Calculated properties

crystal & symmetry & method & magnetization M [μ_B/atom] \\
\hline
MgAlCH & P6_3mc & r2SCAN meta-GGA & 0.00 \\
Cs2Po2O5 & Amm2 & HSE06 hybrid DFT & 0.00 \\